Computed values

According to LDA, Sn4SSe3 [C2/m] (-2.4% uniaxial strain along [001]) has a cell volume per atom of 25 A^3/atom.